Rh6SnSb in Fm-3m; PET-OMat-S (machine-learned potential); B0 192 GPa
CsAgS in P-6m2; DFT (PBEsol); B0 37 GPa